Calculated properties

| crystal | symmetry | case | experiment | theory | remark | γ$_{surf}$ [J m⁻²] |
|---|---|---|---|---|---|---|
| monoclinic Al$_3$InN$_4$ | Cm | (010)-oriented surface, film thickness 4.8 Å | - | vdW-DF-cx | doubtful: it includes the strain energy of another functional's geometry | 2.35 |
| hcp Hf | P6$_3$/mmc | (0001)-oriented surface, film thickness 7.6 Å | - | GGA-PBEsol | doubtful: it includes the strain energy of another functional's geometry | 1.95 |
| hexagonal C$_3$TaW$_2$ | P$\bar{6}$m2 | (11$\bar{2}$0)-oriented surface, film thickness 7.3 Å | - | GGA-PBEsol | - | 3.74 |
| orthorhombic Al$_2$AsGaSb$_2$ | Imm2 | (010)-oriented surface, film thickness 6.4 Å | - | GGA-PBEsol | - | 0.71 |
| B1 MgO | - | (001)-oriented surface, film thickness 6.3 Å | surface energy = 1.2 J/m² ((001) face, extrapolated to 0 K, cleavage or contact angle) | PW91 | - | 0.91 |
| tetragonal Mn$_2$NiZn | P4/mmm | (110)-oriented surface, film thickness 4.1 Å | - | PET-OMat-S (machine-learned potential) | - | 1.53 |
| beta-NOTa | P2$_1$/c | (010)-oriented surface, film thickness 5.1 Å | - | GGA-PBE | - | 2.88 |
| trigonal BaSi$_2$ | P$\bar{3}$m1 | (11$\bar{2}$0)-oriented surface, film thickness 10.1 Å | - | RPBE+D3 | doubtful: it includes the strain energy of another functional's geometry | 0.48 |
| trigonal BeMgO$_2$ | P3m1 | (11$\bar{2}$0)-oriented surface, film thickness 7.6 Å | - | GGA-PBE | - | 0.58 |
| hexagonal C$_2$MoSi | P6$_3$mc | (11$\bar{2}$0)-oriented surface, film thickness 4.7 Å | - | GGA-PBE | - | 1.71 |
| orthorhombic IrO$_4$Ti | Cmmm | (100)-oriented surface, film thickness 9.6 Å | - | GGA-PBEsol | - | 1.52 |
| half-Heusler CoSbTa | - | (110)-oriented surface, film thickness 10.5 Å | - | r2SCAN+rVV10 | doubtful: it includes the strain energy of another functional's geometry | 1.33 |